Simulation summary

According to rev-vdW-DF2, CH2OH adsorbed on Al-terminated θ-CuAl2(001) has a net Bader charge of the adsorbate of -0.88 e, a work-function difference between the surface with and without the adsorbate, one adsorbate per 1.46 nm² of -0.24 eV and a largest harmonic frequency of the adsorbed species of 3494 cm-1.
According to rev-vdW-DF2, a B2 adsorbate on γ-phase TiAl(110) with Al termination has a net Bader charge of the adsorbate of -3.16 e, a work-function difference between the surface with and without the adsorbate, one adsorbate per 1.37 nm² of 0.07 eV and a largest harmonic frequency of the adsorbed species of 767 cm-1.
According to rev-vdW-DF2, Rh(C2H4) on Rh(211) has a net Bader charge of the adsorbate of 0.06 e, a work-function difference between the surface with and without the adsorbate, one adsorbate per 1.07 nm² of -0.36 eV and a largest harmonic frequency of the adsorbed species of 3110 cm-1.
According to r2SCAN+rVV10, EtOH adsorbed on amorphous InGaZnO4 with 6.9 OH per nm² (0.86 intact molecules per nm²) (remark: one small patch, and a learned potential made the glass; the surface is metastable, as it has a lower form) has a net Bader charge of the adsorbate of 0.00 e and a vacuum level shift upon adsorption of -0.31 eV.